DFT results

TiMo (Cmmm, #65), [100], [010] shear strain component = +3.38% by r2SCAN meta-GGA => lowest optical phonon frequency at Γ (imaginary shown as negative) 168.6 1/cm
Al2NP (P3m1), -1% biaxial strain in the (0001) plane by PBEsol+D3(BJ) => lowest optical phonon frequency at Γ (imaginary shown as negative) 138.1 1/cm
rock-salt NaCl (Fm-3m), +2% uniaxial strain along [001] by revPBE => lowest optical phonon frequency at Γ (imaginary shown as negative) 105.3 1/cm
TaMoN2 (P-6m2, #187) by PET-OMat-S (machine-learned potential) => lowest optical phonon frequency at Γ (imaginary shown as negative) 148.8 1/cm
YLuO3 (P3m1, #156), +3% biaxial (0001) strain at constant perpendicular cell length by DFT (PBE) => lowest optical phonon frequency at Γ (imaginary shown as negative) 105.8 1/cm, one-third of the trace of the high-frequency dielectric tensor 4.472, static refractive index n(0) averaged over directions 2.115, refractive index difference ne − no -0.026
LaLuAl2O6 (Imm2, #44) by SevenNet-0 (machine-learned potential) => lowest optical phonon frequency at Γ (imaginary shown as negative) -79.24 1/cm
ordered Si0.5Ge0.5 (P3m1, #156), at 3 gigapascals by GFN1-xTB (tight binding) => lowest optical phonon frequency at Γ (imaginary shown as negative) 43.37 1/cm
ZrAg5Sn2 (Pmm2) by PET-OMAD-S (machine-learned potential) (remark: doubtful: it relaxed to a cell whose proportions differ from the given one's by over 8%) => lowest optical phonon frequency at Γ (imaginary shown as negative) 58.59 1/cm
Mg3BiPAs2 (P-6m2), at 1.5 GPa by PET-OMAD-S+D3(BJ) (machine-learned potential) => lowest optical phonon frequency at Γ (imaginary shown as negative) -40.41 1/cm
Cr2Tl (I4/mmm, #139), +1.5% strain along the [001] axis, no transverse cell relaxation by SevenNet-0 (machine-learned potential) => lowest optical phonon frequency at Γ (imaginary shown as negative) 79.49 1/cm
Al3P2As (P3m1) by DFT-LDA => lowest optical phonon frequency at Γ (imaginary shown as negative) 78.23 1/cm
HfTaPtZn (P4mm, #99) by PET-MAD-S 1.6 (machine-learned potential) => lowest optical phonon frequency at Γ (imaginary shown as negative) 77.95 1/cm
Hf3Si3N8 (P-6, #174) by DFT (PBE) => lowest optical phonon frequency at Γ (imaginary shown as negative) 27.30 1/cm, one-third of the trace of the high-frequency dielectric tensor 5.524
Al3As2Sb (Imm2, #44), [010] axis strained uniaxially by +1% by DFT (PBEsol) => lowest optical phonon frequency at Γ (imaginary shown as negative) 71.63 1/cm
BaCaTiZrO6 (F-43m) by MACE-MPA-0 (machine-learned potential) => lowest optical phonon frequency at Γ (imaginary shown as negative) -160.2 1/cm
ordered TiNCl0.5Br0.5 (Pmm2, #25), -0.75% (001) biaxial strain by PBE+D3(BJ) => lowest optical phonon frequency at Γ (imaginary shown as negative) 78.19 1/cm
RhCo4Al7 (Pmmm) by SevenNet-l3i5 (machine-learned potential) => lowest optical phonon frequency at Γ (imaginary shown as negative) -38.88 1/cm
B1 lithium chloride, -2% (110) biaxial strain by DFT (PBEsol) => lowest optical phonon frequency at Γ (imaginary shown as negative) 213.1 1/cm, one-third of the trace of the high-frequency dielectric tensor 3.123, static refractive index n(0) averaged over directions 1.767; vs measured: unstrained LiCl (Fm-3m): refractive index = 1.662 (at 589 nm, 298 K); unstrained LiCl (NaCl type, Fm-3m): electronic permittivity = 2.7 (infrared reflectivity oscillator fit)
Ag2NiSn (Pmmn, #59) by SevenNet-0 (machine-learned potential) => lowest optical phonon frequency at Γ (imaginary shown as negative) 17.20 1/cm
ScYN2 (P4/mmm, #123) by DFT-LDA => lowest optical phonon frequency at Γ (imaginary shown as negative) -141.6 1/cm
ordered Mg0.75Zn0.25O (Pm-3m, #221), at 10 gigapascals by DFT-LDA => lowest optical phonon frequency at Γ (imaginary shown as negative) 195.8 1/cm, one-third of the trace of the high-frequency dielectric tensor 3.620
thortveitite-type magnesium diarsenate, -3% (010) biaxial strain by DFT (PBE) => lowest optical phonon frequency at Γ (imaginary shown as negative) -106.2 1/cm
Re2Ag (Fmmm, #69) by PET-OMAD-S (machine-learned potential) => lowest optical phonon frequency at Γ (imaginary shown as negative) -61.90 1/cm
ZrCoAs (F-43m) by DFT-LDA => lowest optical phonon frequency at Γ (imaginary shown as negative) 229.6 1/cm